Calculated properties

r²SCAN+rVV10 gives anti-ReO3-type Na3N a ħω_p of 0.56 eV, an rms electron group velocity at E_F of 1.86 ×10⁵ m/s and a resistivity–mean free path product (ρλ) of 422 ×10⁻¹⁶ Ω m².

DFT (r2SCAN) gives Ca3MgGa (Cmcm) a nearest-neighbour bond length d(Ca–Ga) of 3.26 Å and a nearest-neighbour bond length d(Ca–Mg) of 3.26 Å.

r²SCAN+rVV10 gives RbTl3Br8 (C2/m) a m_e* of 1.40 mₑ.

DFT (r2SCAN) predicts that Y2Pt7Ga12 (P-6) has a ħω_p of 3.55 eV, an rms electron group velocity at E_F of 6.40 ×10⁵ m/s, a resistivity–mean free path product (ρλ) of 27.0 ×10⁻¹⁶ Ω m², a minimum unscreened plasma frequency of 1.96 eV, a Drude plasma energy (maximum over directions) of 5.48 eV and a resistivity × MFP along the best axis of 12.0 ×10⁻¹⁶ Ω m².